Within r2SCAN with HSE06 band edges, TaCr₂ in contact with AlP(110) (remark: this method failed its lab check) is found to have an n-type barrier height of 0.46 eV and a p-type barrier height of 1.80 eV.
Within r2SCAN+rVV10 with HSE06 band edges, Cu3Au(111) on YF3(010) (β-YF3 structure) is found to have an n-type barrier height of 4.36 eV.
Pm3̄m HoTl(110) on top of P4/nmm TmOI(001) was studied in r2SCAN+rVV10 with HSE06 band edges (remark: this method failed a lab check: a barrier's change between two metals on one substrate; 4f levels left out), where its n-type barrier height equals 0.55 eV and its p-type barrier height equals 3.46 eV.
Within r2SCAN with HSE06 band edges, Ca in contact with GaN(0001) (remark: this method failed its lab check) is found to have an n-type barrier height of 1.06 eV and a p-type barrier height of 2.10 eV.
NbN in contact with AlN(101̄0) was studied in r2SCAN with HSE06 band edges (remark: this method failed its lab check), where its n-type barrier height equals 2.75 eV and its p-type barrier height equals 2.86 eV.
Within r2SCAN+rVV10 with HSE06 band edges, Fm3̄m Pd(111) on top of P2₁2₁2₁ BaGeO₃(001) (remark: this method failed a lab check: a barrier's change between two metals on one substrate) is found to have an n-type barrier height of 2.30 eV and a p-type barrier height of 3.21 eV.
Within r2SCAN with HSE06 band edges, Zr3Cu4Si2 on AlN(000-1) (remark: this method failed its lab check) is found to have an n-type barrier height of 0.50 eV and a p-type barrier height of 5.11 eV.
Within r2SCAN with HSE06 band edges, HfCo₂ in contact with AlGaN₂(0001) (remark: this method failed its lab check) is found to have an n-type barrier height of 0.35 eV and a p-type barrier height of 3.83 eV.
Pt3In on Ga2AsSb(001) was studied in r2SCAN with HSE06 band edges (remark: this method failed its lab check), where its n-type barrier height equals 0.23 eV and its p-type barrier height equals 0.18 eV.
Within r2SCAN with HSE06 band edges, LaPd₅ in contact with 6H-SiC(0001) (remark: this method failed its lab check) is found to have an n-type barrier height of 1.32 eV and a p-type barrier height of 1.59 eV.
NiSi(010)/Si(001) interface with Ir substituted for Ni (1.69×10¹⁴/cm²) was studied in HSE06 (remark: an idealized interface; the same calculation in r2SCAN failed its lab check), where its n-type Schottky barrier height equals 0.76 eV and its p-type Schottky barrier height equals 0.39 eV.
ZrGe in contact with 6H-SiC(0001̄) was studied in r2SCAN with HSE06 band edges (remark: this method failed its lab check), where its n-type barrier height equals 0.92 eV and its p-type barrier height equals 1.99 eV.
Within r2SCAN with HSE06 band edges, NbPd₃ in contact with β-Ga₂O₃(001) (remark: this method failed its lab check) is found to have an n-type barrier height of 0.50 eV and a p-type barrier height of 3.69 eV.
Within r2SCAN+rVV10 with HSE06 band edges, P21/m TaS3(10-2) on P63/mmc Al5C3N(0001) (remark: this method failed a lab check: a barrier's change between two metals on one substrate) is found to have an n-type barrier height of 1.65 eV and a p-type barrier height of 0.65 eV.
P6/mmm NbB2(11-20) on P-3m1 HfSe2(0001) was studied in r2SCAN+rVV10 with HSE06 band edges (remark: this method failed a lab check: a barrier's change between two metals on one substrate), where its n-type barrier height equals 0.18 eV and its p-type barrier height equals 0.82 eV.
an In(101) coating on Si₂N₂O(010) was studied in r2SCAN+rVV10 with HSE06 band edges, where its n-type barrier height equals 4.26 eV.
Ta₃Sb in contact with 6H-SiC(0001) was studied in r2SCAN with HSE06 band edges (remark: this method failed its lab check), where its n-type barrier height equals 0.64 eV and its p-type barrier height equals 2.27 eV.
Within r2SCAN+rVV10 with HSE06 band edges, Pm3̄m ThRh₃(100) on top of C2/m As₂Te₃(100) (remark: this method failed a lab check: a barrier's change between two metals on one substrate) is found to have an n-type barrier height of 0.25 eV and a p-type barrier height of 0.42 eV.
Within r2SCAN with HSE06 band edges, Zr₃Au in contact with 6H-SiC(0001) (remark: this method failed its lab check) is found to have an n-type barrier height of 0.86 eV and a p-type barrier height of 2.05 eV.
Within r2SCAN+rVV10 with HSE06 band edges, I4/mmm Mn2Au(001) on P4/nmm WO3(001) (remark: this method failed a lab check: a barrier's change between two metals on one substrate) is found to have an n-type barrier height of -0.64 eV and a p-type barrier height of 2.30 eV.
Within r2SCAN+rVV10 with HSE06 band edges, Pm3̄m FeNi₃(110) on top of F4̄3m ScPtSb(110) (remark: this method failed a lab check: a barrier's change between two metals on one substrate) is found to have an n-type barrier height of 0.79 eV and a p-type barrier height of -0.02 eV.
the TiN(110)–ML InSe interface was studied in r2SCAN+rVV10 with HSE06 band edges (remark: the sheet didn't stay whole; this method failed a lab check: a barrier's change between two contacts, against spectra), where its n-type barrier height equals 0.629 eV and its p-type barrier height equals 1.783 eV.
the Re(0001)–ML PtTe₂ interface was studied in r2SCAN+rVV10 with HSE06 band edges (remark: this method failed a lab check: a barrier's change between two contacts, against spectra), where its n-type barrier height equals 0.891 eV and its p-type barrier height equals -0.24 eV.
Co in place of Ti at the interface of C54-TiSi2(010) on Si(001) (1.35×10¹⁴ per cm²) was studied in HSE06 (remark: another sort of site lies lower; an idealized interface; the same calculation in r2SCAN failed its lab check), where its n-type Schottky barrier height equals 0.53 eV and its p-type Schottky barrier height equals 0.62 eV.